Simulation summary

Be on Ge's site in Ge4Se3S (P-1) (an ordered alloy, on the 2i site with 1 S + 2 Se neighbours at a mean 2.53 Å) was studied in DD-RSH-CAM, where its d_min(Be–S), q = 0 equals 2.02 Å and its displacement of Be from the lattice site in charge state 0 equals 0.99 Å.